Computed values

At the harmonic transition-state theory on rev-vdW-DF2 level, the elementary step H2O* → OH* + H* on EtCp-covered Ru(0001) (1.9 EtCp nm⁻²) (cell cross-section 1.59 nm^2) (remark: this method missed its lab check on clean surfaces' barriers) shows a log10 of the forward rate constant in s⁻¹ (200 °C) of 8.0, a log10 of the forward rate constant in s⁻¹ (300 °C) of 8.8, a log10 of the forward rate constant in s⁻¹ (400 °C) of 9.4 and a log10 of the backward rate constant in s⁻¹ (300 °C, per site at unit coverages) of 3.9.